Within r²SCANh, BiRhTi4Sn14O40 (space group P-1) is found to have a calculated density of 6.65 g/cm³.
GeS$_{2}$ (space group I$\bar{4}$, no. 82) was studied in r²SCAN+rVV10, where its calculated density equals 2.29 g/cm³, its decomposition energy (negative if stable) equals 47 meV per atom and its cohesive energy E$_{c}$ equals 3.76 eV/atom. Experiment gives GeS2 (orthorhombic, Fdd2) a density of 2.94 g/cm³ (287 K). Experiment gives GeS2 (phase not stated) a cohesive energy of 3.63 eV per atom (heats of formation).
Within r2SCAN, PbSnF$_{4}$ (space group P4/mmm, no. 123) is found to have a calculated density of 6.59 g/cm³, a decomposition energy (negative if stable) of 83 meV per atom and a cohesive energy E$_{c}$ of 4.01 eV/atom. When PbSnF4 (tetragonal, P4/nmm) is measured, the density is 6.57 g/cm³ (X-ray density).
Ti$_{2}$IrIn (space group I4/mmm, no. 139) was studied in r2SCAN, where its calculated density equals 9.51 g/cm³, its decomposition energy (negative if stable) equals 47 meV per atom, its cohesive energy E$_{c}$ equals 5.31 eV/atom and its density of states at the Fermi level equals 0.56 per eV per atom.
Al$_{2}$ZrO$_{5}$ (space group Cmcm, no. 63) was studied in r2SCAN, where its calculated density equals 4.20 g/cm³, its decomposition energy (negative if stable) equals 109 meV per atom and its cohesive energy E$_{c}$ equals 6.74 eV/atom.
Within r²SCAN+rVV10, LiLaYTiO$_{5}$Cl (space group P4/nmm, no. 129) is found to have a calculated density of 4.78 g/cm³, a decomposition energy (negative if stable) of 126 meV per atom and a cohesive energy E$_{c}$ of 6.41 eV/atom.
Within r²SCAN+rVV10, ordered Ba$_{0.625}$Sr$_{0.375}$CaSi (space group Pm, no. 6) is found to have a calculated density of 3.27 g/cm³, a decomposition energy (negative if stable) of 5 meV per atom and a cohesive energy E$_{c}$ of 3.60 eV/atom.
Hf8HgZn2C6Bi (space group P21/m) was studied in r2SCAN, where its calculated density equals 12.08 g/cm³, its decomposition energy (negative if stable) equals 18 meV per atom, its cohesive energy E$_{c}$ equals 6.50 eV/atom and its density of states at the Fermi level equals 0.21 per eV per atom.
Within r²SCAN+U, Ti$_{20}$V$_{3}$O$_{48}$ (space group Cm, no. 8) is found to have a calculated density of 4.17 g/cm³, a decomposition energy (negative if stable) of 46 meV per atom and a density of states at the Fermi level of 0.11 per eV per atom.
Within r2SCAN, TlCu6Pd25S14 (space group Pm) is found to have a calculated density of 8.51 g/cm³, a decomposition energy (negative if stable) of 33 meV per atom, a cohesive energy E$_{c}$ of 3.99 eV/atom and a density of states at the Fermi level of 0.33 per eV per atom.
Within r2SCAN, KBC7 (space group Pmmm) is found to have a calculated density of 1.88 g/cm³, a decomposition energy (negative if stable) of 11 meV per atom, a cohesive energy E$_{c}$ of 6.83 eV/atom and a density of states at the Fermi level of 0.00 per eV per atom.
Li4Ho3ScTe8 (space group R-3m) was studied in r²SCAN+rVV10, where its calculated density equals 6.01 g/cm³ and its decomposition energy (negative if stable) equals 8 meV per atom.
Within r²SCAN+rVV10, ordered Mg$_{0.25}$Hg$_{0.5}$Cd$_{0.25}$S (space group I$\bar{4}$2m, no. 121) is found to have a calculated density of 5.62 g/cm³, a decomposition energy (negative if stable) of 42 meV per atom and a cohesive energy E$_{c}$ of 2.82 eV/atom.
Bi$_{2}$S$_{3}$ (space group Ia$\bar{3}$, no. 206) was studied in r²SCAN+rVV10, where its calculated density equals 6.19 g/cm³ and its cohesive energy E$_{c}$ equals 3.23 eV/atom. Measurements on Bi2S3 (Pnma) find a cohesive energy of 1393.7 kJ/mol (298.15 K, enthalpy of atomisation at 298 K). Measurements on Bi2S3 (bismuthinite, Pnma) find a density of 6.78 g/cm³ (natural mineral).
Y2Ti(AsF6)4F6 (space group P-1) was studied in r2SCAN, where its calculated density equals 3.51 g/cm³, its decomposition energy (negative if stable) equals 2 meV per atom and its cohesive energy E$_{c}$ equals 4.28 eV/atom.
Nd$_{3}$Sc$_{2}$Ga$_{3}$O$_{12}$ garnet was studied in r2SCAN, where its calculated density equals 5.95 g/cm³ and its decomposition energy (negative if stable) equals -38 meV per atom.
Li$_{2}$SrRuSi (space group P4/nmm, no. 129) was studied in r2SCAN, where its calculated density equals 3.38 g/cm³, its cohesive energy E$_{c}$ equals 3.54 eV/atom and its density of states at the Fermi level equals 0.538 per eV per atom.
Within r²SCAN+D4, Sc$_{6}$NbTe$_{7}$I$_{7}$ (space group R32, no. 155) is found to have a calculated density of 4.82 g/cm³ and a decomposition energy (negative if stable) of 92 meV per atom.
Within r2SCAN, NiTlBi2 (space group Pnma) is found to have a calculated density of 10.26 g/cm³, a decomposition energy (negative if stable) of -7 meV per atom, a cohesive energy E$_{c}$ of 2.84 eV/atom and a density of states at the Fermi level of 0.35 per eV per atom.
Ni3V2O8 (space group P4332) was studied in r²SCAN+U, where its calculated density equals 4.83 g/cm³ and its decomposition energy (negative if stable) equals 15 meV per atom. As measured, Ni3V2O8 (Cmce) has a density of 4.86 g/cm³ (powder, X-ray density, X-ray and neutron diffraction).
Within r2SCAN, CaHfN$_{2}$ (space group P6$_{3}$/mmc, no. 194) is found to have a calculated density of 7.89 g/cm³ and a cohesive energy E$_{c}$ of 6.32 eV/atom.
Mg$_{13}$Ni$_{4}$VO$_{18}$ (space group P4/nmm, no. 129) was studied in r²SCAN+U, where its calculated density equals 4.41 g/cm³ and its decomposition energy (negative if stable) equals 33 meV per atom.
Within r²SCAN+rVV10, Rb$_{4}$Y$_{3}$BiO$_{8}$ (space group P6$_{3}$/mmc, no. 194) is found to have a calculated density of 5.72 g/cm³, a decomposition energy (negative if stable) of 22 meV per atom and a cohesive energy E$_{c}$ of 5.23 eV/atom.
Within r2SCAN, LuBiO$_{4}$ (space group P2/c, no. 13) is found to have a calculated density of 9.81 g/cm³, a decomposition energy (negative if stable) of -19 meV per atom and a cohesive energy E$_{c}$ of 5.18 eV/atom.